Calculated properties

Li on Ti's site in tetragonal PbTiO3 (P4mm) (in the growth that favours it most, with chemical potentials relative to the elements of -2.95 eV for Li and -8.05 eV for Ti) was studied in r2SCAN with HSE06 band edges (remark: not checked against measurements), where its formation energy in the -3 charge state with the Fermi level at the valence band maximum equals 4.49 eV and its formation energy with the Fermi level at midgap equals -0.10 eV.
Within r2SCAN with HSE06 band edges, interstitial Mo in luzonite-type Ga3AlAs4 (alloy with ordered site occupancies, growth conditions best suited to forming the defect, μ_Mo − μ_Mo(elemental) = -0.13 eV) (remark: a lower state may be missing; not checked against measurements) is found to have a formation energy in the +2 charge state with the Fermi level at the valence band maximum of 2.43 eV, a formation energy in the +1 charge state with the Fermi level at the valence band maximum of 2.79 eV, a formation energy in the 0 charge state with the Fermi level at the valence band maximum of 3.62 eV and a formation energy with the Fermi level at midgap of 3.62 eV.
C on O's site in Dy2O3 (Ia-3) (with the pure elements as reservoirs) was studied in HSE06 (remark: an unsure finite-size correction; the guest's 4f shell is frozen; not checked against measurements), where its formation energy in the +6 charge state with the Fermi level at the valence band maximum equals -4.68 eV.
Within r2SCAN+rVV10 with HSE06 band edges, Mg on Bi's site in BiSbTe3 (P2/m) (an ordered alloy, in the growth that favours it most, with chemical potentials relative to the elements of -1.96 eV for Mg and -0.54 eV for Bi) (remark: an unsure finite-size correction; not checked against measurements) is found to have a formation energy in the -1 charge state with the Fermi level at the valence band maximum of 0.34 eV and a formation energy with the Fermi level at midgap of 0.04 eV.
Within HSE06, interstitial Pd in C-type La2O3 (using elemental reference phases for the atomic chemical potentials) (remark: a lower state may be missing; a hybrid suits this metal reservoir poorly; not checked against measurements) is found to have a formation energy in the -3 charge state with the Fermi level at the valence band maximum of 15.26 eV.
Interstitial Ta in wurtzite BeO (best-case growth conditions for incorporation, μ_Ta = 0 eV with the elemental standard state as zero) was studied in r2SCAN with HSE06 band edges (remark: a lower state may be missing; not converged with the cell's size; an unsure finite-size correction; not checked against measurements), where its formation energy in the -3 charge state with the Fermi level at the valence band maximum equals 39.47 eV, its formation energy in the -4 charge state with the Fermi level at the valence band maximum equals 48.81 eV and its formation energy in the -5 charge state with the Fermi level at the valence band maximum equals 58.08 eV.
Within r2SCAN with HSE06 band edges, interstitial Mn in zincblende BP (F-43m, No. 216) (best-case growth conditions for incorporation, μ_Mn = -0.68 eV with the elemental standard state as zero) (remark: a lower state may be missing; not checked against measurements) is found to have a formation energy in the +2 charge state with the Fermi level at the valence band maximum of 3.42 eV, a formation energy in the +1 charge state with the Fermi level at the valence band maximum of 3.58 eV, a formation energy in the 0 charge state with the Fermi level at the valence band maximum of 4.42 eV, a formation energy in the -1 charge state with the Fermi level at the valence band maximum of 5.92 eV, a formation energy in the -2 charge state with the Fermi level at the valence band maximum of 8.84 eV and a formation energy with the Fermi level at midgap of 4.42 eV.
Within r2SCAN with HSE06 band edges, interstitial Au in zincblende ZnSe (best-case growth conditions for incorporation, μ_Au = 0 eV with the elemental standard state as zero) (remark: a lower state may be missing; not checked against measurements) is found to have a formation energy in the +1 charge state with the Fermi level at the valence band maximum of 0.88 eV, a formation energy in the -1 charge state with the Fermi level at the valence band maximum of 5.67 eV and a formation energy with the Fermi level at midgap of 2.09 eV.
A B substitutional on P in InAlP2 (P-4m2, No. 115) (at the chemical-potential limit giving the lowest formation energy, Δμ(B) = -0.25 eV, Δμ(P) = -0.76 eV (elemental references)) was studied in r2SCAN with HSE06 band edges (remark: the defect may not keep this charge in a larger cell; not checked against measurements), where its formation energy in the +1 charge state with the Fermi level at the valence band maximum equals 3.53 eV.
A W substitutional on Sn in ordered inverse spinel Zn2SnO4 (P4122, No. 91) (at the chemical-potential limit giving the lowest formation energy, Δμ(W) = -1.16 eV, Δμ(Sn) = 0 eV (elemental references)) was studied in r2SCAN with HSE06 band edges (remark: not checked against measurements), where its formation energy in the +2 charge state with the Fermi level at the valence band maximum equals -4.64 eV and its formation energy with the Fermi level at midgap equals -1.37 eV.
Within r2SCAN with HSE06 band edges, P on La's site in rhombohedral LaAlO3 (R-3c) (in the growth that favours it most, with chemical potentials relative to the elements of -0.06 eV for P and -3.85 eV for La) (remark: not checked against measurements) is found to have a formation energy in the +2 charge state with the Fermi level at the valence band maximum of -0.42 eV, a formation energy in the 0 charge state with the Fermi level at the valence band maximum of 4.05 eV and a formation energy with the Fermi level at midgap of 4.05 eV.
A Sr substitutional on Nb in B-Nb2O5 (C2/c, No. 15) (at the chemical-potential limit giving the lowest formation energy, Δμ(Sr) = -6.87 eV, Δμ(Nb) = -7.36 eV (elemental references)) was studied in r2SCAN with HSE06 band edges (remark: not checked against measurements), where its formation energy in the -3 charge state with the Fermi level at the valence band maximum equals 10.69 eV and its formation energy with the Fermi level at midgap equals 4.60 eV.
A Ca substitutional on Ga in cubic GaP (at the chemical-potential limit giving the lowest formation energy, Δμ(Ca) = -2.22 eV, Δμ(Ga) = -0.7 eV (elemental references)) was studied in r2SCAN with HSE06 band edges (remark: not checked against measurements), where its formation energy in the 0 charge state with the Fermi level at the valence band maximum equals 2.81 eV, its formation energy in the -1 charge state with the Fermi level at the valence band maximum equals 3.29 eV and its formation energy with the Fermi level at midgap equals 2.16 eV.
A Gd substitutional on Sc in ScAl7N8 (Cm, No. 8) (ordered alloy, under the most favorable growth conditions for the defect, Δμ_Gd = -2.62 eV and Δμ_Sc = -3.33 eV relative to the elemental phases) was studied in r2SCAN with HSE06 band edges (remark: the host itself is unstable; the chemical potentials are unsure; the guest's 4f shell is frozen; not checked against measurements), where its formation energy in the 0 charge state with the Fermi level at the valence band maximum equals 1.28 eV, its formation energy in the -1 charge state with the Fermi level at the valence band maximum equals 6.84 eV, its formation energy in the -2 charge state with the Fermi level at the valence band maximum equals 12.64 eV and its formation energy with the Fermi level at midgap equals 1.28 eV.
Within r2SCAN+rVV10 with HSE06 band edges, interstitial Ru in MgZnSe2 (P-4m2) (an ordered alloy, in the growth that favours it most, with chemical potentials relative to the elements of 0 eV for Ru) (remark: a lower state may be missing; the defect may not keep this charge in a larger cell; not checked against measurements) is found to have a formation energy in the -2 charge state with the Fermi level at the valence band maximum of 9.68 eV.
Interstitial O in GaAlSb2 (P-4m2, No. 115) (alloy with ordered site occupancies, growth conditions best suited to forming the defect, μ_O − μ_O(elemental) = -5.29 eV) was studied in r2SCAN+rVV10 with HSE06 band edges (remark: a lower state may be missing; not checked against measurements), where its formation energy in the +2 charge state with the Fermi level at the valence band maximum equals 3.85 eV, its formation energy in the 0 charge state with the Fermi level at the valence band maximum equals 3.23 eV, its formation energy in the -1 charge state with the Fermi level at the valence band maximum equals 4.42 eV, its formation energy in the -2 charge state with the Fermi level at the valence band maximum equals 4.72 eV and its formation energy with the Fermi level at midgap equals 3.23 eV.
A Be substitutional on Ga in Ga3AlP4 (P-43m, No. 215) (ordered alloy, under the most favorable growth conditions for the defect, Δμ_Be = -0.23 eV and Δμ_Ga = -0.56 eV relative to the elemental phases) was studied in r2SCAN with HSE06 band edges + a hydrogenic model with r2SCAN's band mass (remark: not checked against measurements), where its formation energy in the 0 charge state with the Fermi level at the valence band maximum equals 1.05 eV.
Within r2SCAN with HSE06 band edges, a Rh substitutional on In in InAl3As4 (P-43m, No. 215) (ordered alloy, under the most favorable growth conditions for the defect, Δμ_Rh = -1.3 eV and Δμ_In = -0.56 eV relative to the elemental phases) (remark: not checked against measurements) is found to have a formation energy in the +2 charge state with the Fermi level at the valence band maximum of 1.89 eV, a formation energy in the +1 charge state with the Fermi level at the valence band maximum of 2.09 eV, a formation energy in the 0 charge state with the Fermi level at the valence band maximum of 2.82 eV, a formation energy in the -1 charge state with the Fermi level at the valence band maximum of 3.86 eV, a formation energy in the -2 charge state with the Fermi level at the valence band maximum of 5.96 eV and a formation energy with the Fermi level at midgap of 2.78 eV.
Rh on Sb's site in orthorhombic Sb2Se3 (Pnma) (on the 4c site with 5 Se neighbours at a mean 2.84 Å, in the growth that favours it most, with chemical potentials relative to the elements of -1.31 eV for Rh and -0.48 eV for Sb) was studied in r2SCAN+rVV10 with HSE06 band edges (remark: not checked against measurements), where its formation energy in the +2 charge state with the Fermi level at the valence band maximum equals 0.64 eV, its formation energy in the 0 charge state with the Fermi level at the valence band maximum equals 1.16 eV, its formation energy in the -1 charge state with the Fermi level at the valence band maximum equals 2.34 eV, its formation energy in the -2 charge state with the Fermi level at the valence band maximum equals 3.63 eV, its formation energy in the -3 charge state with the Fermi level at the valence band maximum equals 5.26 eV and its formation energy in the -4 charge state with the Fermi level at the valence band maximum equals 5.79 eV.
Pd on Al's site in InAl7N8 (Cm) (an ordered alloy, on the 2a site with 4 N neighbours at a mean 1.91 Å, with the pure elements as reservoirs) was studied in HSE06 (remark: a hybrid suits this metal reservoir poorly; not checked against measurements), where its formation energy in the -3 charge state with the Fermi level at the valence band maximum equals 16.33 eV.
Within r2SCAN with HSE06 band edges + a polaron self-interaction correction, Zn on Al's site in MgAl2O4 spinel (Fd-3m) (in the growth that favours it most, with chemical potentials relative to the elements of -2.35 eV for Zn and -6.77 eV for Al) (remark: not checked against measurements) is found to have a formation energy in the 0 charge state with the Fermi level at the valence band maximum of 1.45 eV.
Within r2SCAN with HSE06 band edges, a Br substitutional on O in orthorhombic PbZrO3 (at the 4f position (2-fold Zr coordination, mean bond length 2.05 Å), growth conditions most favourable to it, chemical potentials -1.92 eV (Br) and -2.49 eV (O) vs. the elements) (remark: a lower state may be missing; not converged with the cell's size; not checked against measurements) is found to have a formation energy in the +1 charge state with the Fermi level at the valence band maximum of 0.82 eV, a formation energy in the -1 charge state with the Fermi level at the valence band maximum of 7.98 eV and a formation energy with the Fermi level at midgap of 2.74 eV.
An In substitutional on Ga in Ga7AlAs8 (F-43m, No. 216) (ordered alloy, Wyckoff 24g, coordinated by 4 As at an average distance of 2.46 Å, most favourable growth limit, chemical potentials relative to the elemental phases of 0 eV (In) and -0.13 eV (Ga)) was studied in r2SCAN with HSE06 band edges (remark: not checked against measurements), where its formation energy in the 0 charge state with the Fermi level at the valence band maximum equals 0.17 eV and its formation energy with the Fermi level at midgap equals 0.17 eV.
Within r2SCAN with HSE06 band edges, Sb on Al's site in GaAl3P4 (P-43m) (an ordered alloy, in the growth that favours it most, with chemical potentials relative to the elements of 0 eV for Sb and -1.49 eV for Al) (remark: not checked against measurements) is found to have a formation energy in the +2 charge state with the Fermi level at the valence band maximum of -0.71 eV, a formation energy in the +1 charge state with the Fermi level at the valence band maximum of 0.48 eV, a formation energy in the 0 charge state with the Fermi level at the valence band maximum of 2.17 eV, a formation energy in the -1 charge state with the Fermi level at the valence band maximum of 4.60 eV, a formation energy in the -2 charge state with the Fermi level at the valence band maximum of 7.21 eV and a formation energy with the Fermi level at midgap of 1.59 eV.
C on Mo's site in 2H-MoSe2 (P63/mmc) (in the growth that favours it most, with chemical potentials relative to the elements of 0 eV for C and -2.27 eV for Mo) was studied in r2SCAN+rVV10 with HSE06 band edges (remark: the defect may not keep this charge in a larger cell; an unsure finite-size correction; not checked against measurements), where its formation energy in the -4 charge state with the Fermi level at the valence band maximum equals 10.57 eV.
Si on F's site in rhombohedral YOF (R-3m) (in the growth that favours it most, with chemical potentials relative to the elements of -0.03 eV for Si and -5.55 eV for F) was studied in r2SCAN with HSE06 band edges (remark: the defect may not keep this charge in a larger cell; an unsure finite-size correction; not checked against measurements), where its formation energy in the -5 charge state with the Fermi level at the valence band maximum equals 35.44 eV.
Pt on Zn's site in Zn4SeS3 (P-43m) (an ordered alloy, in the growth that favours it most, with chemical potentials relative to the elements of -0.2 eV for Pt and -1.07 eV for Zn) was studied in r2SCAN with HSE06 band edges (remark: an unsure finite-size correction; not checked against measurements), where its formation energy in the +3 charge state with the Fermi level at the valence band maximum equals 1.99 eV.
Interstitial Pd in alpha-TeO2 (best-case growth conditions for incorporation, μ_Pd = -0.07 eV with the elemental standard state as zero) was studied in r2SCAN with HSE06 band edges (remark: a lower state may be missing; an unsure finite-size correction; not checked against measurements), where its formation energy in the +4 charge state with the Fermi level at the valence band maximum equals -2.61 eV and its formation energy in the +3 charge state with the Fermi level at the valence band maximum equals -2.10 eV.
A Sr substitutional on Zn in cubic ZnS (at the chemical-potential limit giving the lowest formation energy, Δμ(Sr) = -4.89 eV, Δμ(Zn) = -1.97 eV (elemental references)) was studied in r2SCAN with HSE06 band edges (remark: not converged with the cell's size; not checked against measurements), where its formation energy in the 0 charge state with the Fermi level at the valence band maximum equals 2.12 eV and its formation energy with the Fermi level at midgap equals 2.12 eV.
Bi on Se's site in alpha-GeSe (Pnma) (in the growth that favours it most, with chemical potentials relative to the elements of -0.42 eV for Bi and -0.45 eV for Se) was studied in r2SCAN+rVV10 with HSE06 band edges (remark: the defect may not keep this charge in a larger cell; not checked against measurements), where its formation energy in the +2 charge state with the Fermi level at the valence band maximum equals 1.91 eV.
Ir on Bi's site in rhombohedral Bi2Te3 (R-3m) (in the growth that favours it most, with chemical potentials relative to the elements of -0.38 eV for Ir and -0.19 eV for Bi) was studied in r2SCAN+rVV10 with HSE06 band edges (remark: not checked against measurements), where its formation energy in the 0 charge state with the Fermi level at the valence band maximum equals 1.12 eV, its formation energy in the -2 charge state with the Fermi level at the valence band maximum equals 3.57 eV and its formation energy with the Fermi level at midgap equals 1.12 eV.
Se on F's site in CaF2 (Fm-3m) (in the growth that favours it most, with chemical potentials relative to the elements of 0 eV for Se and -4.05 eV for F) was studied in r2SCAN with HSE06 band edges (remark: an unsure finite-size correction; not checked against measurements), where its formation energy in the +5 charge state with the Fermi level at the valence band maximum equals -8.35 eV, its formation energy in the +4 charge state with the Fermi level at the valence band maximum equals -6.78 eV and its formation energy in the +3 charge state with the Fermi level at the valence band maximum equals -5.59 eV.